First-principles data

Crystal; Space group; System; Method; Remark; Isotropic hyperfine constant a of yttrium-89 [MHz]; Axial component b of the ⁸⁹Y hyperfine tensor (where A∥ = a + 2b) [MHz]
cubic Y2O3; #206; substitutional Sc impurity at the Y site, charge +1, spin 1/2, on the Y site with 6 O at a mean 2.28 Å, about C1 symmetry, nucleus: Y with 6 O at 2.16 to 2.64 Å, 2.64 Å from the atom with the most spin; DD-PBE0 on HSE06 geometries; the isotropic part lacks core polarization; 8.82; -1.81